First-principles data

Compound, Space group, Case, Method, Surface formation energy [J/m^2]
KBa3SbTe2, "Cc, monoclinic", (021)-oriented surface, r2SCAN+rVV10, 0.5
Sr4Bi2O, "I4mm, tetragonal", (110)-oriented surface, r2SCAN+rVV10, 0.7